ZrGeO₄ (I-4m2), (100) facet, t_film = 3.9 Å by PBEsol (remark: doubtful: it includes the strain energy of another functional's geometry) -> surface energy 0.81 J/m²
Sr2SeS (P4/mmm), (110) surface, 15.5 Å film by PBE -> surface energy 0.35 J/m²
BaAl₄ (I4/mmm), (100) facet, t_film = 6.8 Å by r²SCAN (remark: doubtful: it includes the strain energy of another functional's geometry) -> surface energy 0.87 J/m²
AlSb (F-43m), (110) surface, 17.6 Å film by LAK (remark: doubtful: it includes the strain energy of another functional's geometry) -> surface energy 0.68 J/m²
Au₂O₃ (Fdd2), (010) facet, t_film = 12.8 Å by LDA (remark: doubtful: it includes the strain energy of another functional's geometry) -> surface energy 1.51 J/m²
ordered PbS₀.₅Se₀.₅ (R-3m), (11-20) facet, t_film = 4.3 Å by rev-vdW-DF2 (remark: doubtful: it includes the strain energy of another functional's geometry) -> surface energy 0.37 J/m²
ordered HgSe₀.₅Te₀.₅ (P3m1), (11-20) facet, t_film = 4.6 Å by PBE -> surface energy 0.05 J/m²
rock-salt ScC (Fm-3m), (001) surface, 9.3 Å film by rVV10 -> surface energy 1.55 J/m²
PbSnTe₂ (R-3m), (11-20) facet, t_film = 8.9 Å by WC (remark: doubtful: it includes the strain energy of another functional's geometry) -> surface energy 0.32 J/m²
alpha-ThSi2-type LaSi2 (I41/amd), (100) surface, 10.7 Å film by PBEsol -> surface energy 1.18 J/m²
Ag2NiSn (P4/nmm), (100) surface, 4.2 Å film by PBEsol -> surface energy 1.09 J/m²
Mo2Co2Ni (I4/mmm), (110) surface, 5.5 Å film by PBEsol -> surface energy 3.02 J/m²
Na₃PSe₄ (P-42₁c), (100) facet, t_film = 7.4 Å by PET-OMAD-S (machine-learned potential) -> surface energy 0.26 J/m²
LiCuPb (P6₃/mmc), (11-20) facet, t_film = 9.3 Å by PET-OMAD-S (machine-learned potential) -> surface energy 0.66 J/m²
beta-ZrSi (Cmcm), (110) surface, 10.5 Å film by PET-OMAD-S (machine-learned potential) -> surface energy 2.37 J/m²
LiSbS2 (C2/c), (001) surface, 10.9 Å film by PBE+D3(BJ) (remark: doubtful: it includes the strain energy of another functional's geometry) -> surface energy 0.64 J/m²
HfNi₂Sb (P6₃/mmc), (10-10) facet, t_film = 3.7 Å by SevenNet-0 (machine-learned potential) -> surface energy 1.84 J/m²
ordered Mg₀.₅Zn₀.₅Se (P4/mmm), (110) facet, t_film = 8.2 Å by PBEsol (remark: doubtful: it includes the strain energy of another functional's geometry) -> surface energy 0.40 J/m²
TaVO₅ (P2₁/m), (010) facet, t_film = 9.3 Å by CHGNet 0.3.0 (machine-learned potential) -> surface energy 0.44 J/m²
Pd3B (Pnma), (001) surface, 9.7 Å film by PET-MAD-S 1.6 (machine-learned potential) -> surface energy 1.48 J/m²
monoclinic KO₃Cl, (010) facet, t_film = 14.0 Å by PBE+D3 -> surface energy 0.33 J/m²
Cd2SeTe (P4/nmm), (100) surface, 6.3 Å film by WC (remark: doubtful: it includes the strain energy of another functional's geometry) -> surface energy 0.65 J/m²
PtSeTe (P3m1), (11-20) facet, t_film = 5.9 Å by PET-OMAD-S (machine-learned potential) -> surface energy 0.83 J/m²
Ta₂VC₃ (Immm), (001) facet, t_film = 4.7 Å by MACE-MPA-0 (machine-learned potential) -> surface energy 2.90 J/m²